* Li2CuPS4 (space group I-42m): PBEsol conduction-band effective mass 0.48 m0
* Pb2LaTaO6 (space group R-3): vdW-DF-C09 conduction-band effective mass 0.46 m0
* BaSr2Mg3O6 (space group C2): HSE06 conduction-band effective mass 0.41 m0
* C10H14O4Pt (space group P-1): optB88-vdW (remark: doubtful) conduction-band effective mass 2.80 m0
* As2S3 (arsenious sulfide) (space group P-1), biaxial ε∥ = +1%, (001) plane: rev-vdW-DF2 conduction-band effective mass 0.64 m0
* Cs2ZrClBr5 (space group I4mm): vdW-DF-cx (remark: doubtful) conduction-band effective mass 1.44 m0
* SiH3F2NOS (space group P-1), at 0.5 GPa: HSE06+D3 conduction-band effective mass 0.80 m0
* LiTaS3 (space group Pnma), biaxial ε∥ = +3%, (010) plane: r²SCAN conduction-band effective mass 0.92 m0
* InGaAl5N7 (space group R3m): r²SCAN+SOC conduction-band effective mass 0.36 m0
* Ag2ZnF4 (space group I4/mmm): BLYP conduction-band effective mass 0.41 m0
* HfZr2PtSe8 (space group P2/m): LDA (remark: doubtful: the gap is so narrow that the bands may be inverted) conduction-band effective mass 0.49 m0
* C2H6N10S2 (space group P-1): r²SCAN+D3(BJ) (remark: doubtful: two programs disagree under rVV10) conduction-band effective mass 2.83 m0
* Mg5HgS4Se2 (space group P3m1), (11-20)-plane biaxial strain: -4.5%, cell clamped out of plane: MGGAC conduction-band effective mass 0.33 m0
* thortveitite-type magnesium diarsenate, uniaxial [010] strain of +1%: r²SCAN conduction-band effective mass 0.42 m0
* In2Ga5P7 (space group R3m), uniaxial [0001] strain of +1.5%: r²SCAN conduction-band effective mass 0.12 m0
* InAlWO6 (space group P-31c), biaxial ε∥ = +1.2%, (11-20) plane: PBEsol conduction-band effective mass 0.90 m0
* InNbO4 (space group P2/c), +1.5% uniaxial strain along [010], other dimensions held: r²SCAN (remark: doubtful) conduction-band effective mass 1.15 m0
* SnS (space group P21/m), +2% biaxial strain in the (001) plane: rev-vdW-DF2 conduction-band effective mass 0.22 m0 [experiment: unstrained SnS (orthorhombic, Pnma): electron mass = 0.45 m_e (density-of-states)]
* C14H12N2S4 (space group P-1): rVV10 (remark: doubtful: the cell isn't fully relaxed) conduction-band effective mass 1.34 m0
* LiBSe2 (space group I-42d), -1% uniaxial strain along [001]: HSE06 conduction-band effective mass 0.39 m0
* Ga2S3 (space group Cm): PBEsol conduction-band effective mass 0.31 m0
* GeSb2Te4, sheet, -2% uniaxial strain along a shortest lattice vector: LDA conduction-band effective mass 0.14 m0
* pyrochlore-type indium pyrosilicate, biaxial ε∥ = +1%, (001) plane: GAM conduction-band effective mass 0.27 m0
* Ba2In2O5 (space group Ima2), +2% uniaxial strain along [010], other dimensions held: PBEsol conduction-band effective mass 0.25 m0